Calculated properties

Q: What does SevenNet-l3i5 (machine-learned potential) give for MgSnO2 [P4mm, #99] (remark: doubtful: it includes the strain energy of another functional's geometry)?
A: The ΔE_f is -1.75 eV/atom.

Task: estimate the PBE result for TaScBa2O6 [P4/mmm, #123] (-3.6% biaxial strain in (001), no Poisson relaxation) (remark: doubtful).
Answer: hole conductivity effective mass (directional harmonic mean) 1.607 mₑ

Q: What does GFN1-xTB (tight binding) give for dhcp Pd (ε_biax = +2% in the (0001) plane) (remark: without LO-TO splitting)?
A: The maximum zone-center phonon frequency (no LO-TO splitting) is 195 cm^-1.

Q: What does PBE give for Al2ZnNi [P21/m, #11] (ε_biax = -1% in the (010) plane)?
A: The average volume per atom is 14.2 A^3/atom.

Q: What does SevenNet-0 (machine-learned potential) give for ordered Ga1.5Al0.5S3 [Cm, #8] (remark: without LO-TO splitting)?
A: The maximum zone-center phonon frequency (no LO-TO splitting) is 359 cm^-1.

Q: What does r²SCAN give for Mg3Hg2S2Se3 [R3m, #160] (remark: doubtful: it includes the strain energy of another functional's geometry)?
A: The ΔE_f is -0.99 eV/atom.

Q: What does PBE give for Pd13Mn4La6 [Im-3m, #229]?
A: The magnetic moment per atom is 0.00 μB/atom.

Q: What does PET-MAD-S 1.6 (machine-learned potential) give for InNaCs2F6 double perovskite (remark: without LO-TO splitting)?
A: The maximum zone-center phonon frequency (no LO-TO splitting) is 473 cm^-1.